First-principles data

Ba1 Cd1 O5 Pu1 (space group C2/c, monoclinic) by hybrid DFT (HSE06) => calculated band gap 2.55 eV
B2 Li2 S7 (space group C2/c, monoclinic) by DFT (r2SCAN) => calculated band gap 2.42 eV
Mo1 S6 W2 (space group P3m1, trigonal) by hybrid DFT (HSE06) => calculated band gap 1.38 eV
Ca3 In2 Sn4 (space group C2/m, monoclinic) by hybrid DFT (HSE06) => calculated band gap 0.00 eV
C12H23N2P (space group Cmc2_1, orthorhombic) by hybrid DFT (HSE06) => calculated band gap 4.62 eV
Ir1 P2 Ru1 Y1 (space group I-4m2, tetragonal) by DFT (r2SCAN) => calculated band gap 0.00 eV
Ti6SiTe2 (space group P-62m) by DFT (r2SCAN) => calculated band gap 0.00 eV
Cu3Mn3Te2O16 (space group Cm) by hybrid DFT (HSE06) => calculated band gap 0.34 eV
O1 Se2 V1 Y1 (space group C2/m, monoclinic) by hybrid DFT (HSE06) => calculated band gap 0.53 eV
Al4 O9 Sr3 (space group P-1, triclinic) by GW (G0W0 from r2SCAN) => calculated band gap 6.74 eV
Cr2 Ge1 S6 Sc1 (space group R3, rhombohedral) by DFT (r2SCAN) => calculated band gap 0.00 eV
Br2 Po1 Ra2 (space group P-3m1, trigonal) by hybrid DFT (HSE06) => calculated band gap 3.13 eV
GeIrSe (space group P21/c) by hybrid DFT (HSE06) => calculated band gap 1.45 eV
H4 K2 Na1 Rb1 (space group Cmcm, orthorhombic) by hybrid DFT (HSE06) => calculated band gap 4.29 eV
PbIr4S8 (space group C2) by hybrid DFT (HSE06) => calculated band gap 0.52 eV
cadmium orthogermanate (space group Fddd, orthorhombic) by hybrid DFT (HSE06) => calculated band gap 2.68 eV; vs measured: Cd2GeO4 (amorphous): optical gap 3.4 eV